Simulation summary

transition-state theory on rev-vdW-DF2//r2SCAN+rVV10 gives the reaction O-H* + Mo(NtBu)2(NMe2)2 → O-Mo(NtBu)2(NMe2)* + HNMe2 (Mo(NtBu)2(NMe2)2 = bis(tert-butylimido)bis(dimethylamido)molybdenum) at a full inhibitor layer of trimethoxy(propyl)silane (bound by Si(nPr)(OMe)3 + H* → SiC5H13O2* + CH4O; 2.8 per nm²), less one molecule per cell, on amorphous SiO2 film surface with an areal OH density of 4.1/nm² (in-plane cell area 1.45 nm², pressure of the gas 10 Pa) (remark: not checked against measurements; one patch of a glass that a learned potential made; the slab has a lower form; with estimated vibrations) a log10 of the site-normalised net rate (s⁻¹) at 150 °C, parallel reactions not considered of -7.5, a log10 of the site-normalised net rate (s⁻¹) at 250 °C, parallel reactions not considered of -7.2 and a log10 of the site-normalised net rate (s⁻¹) at 350 °C, parallel reactions not considered of -6.9.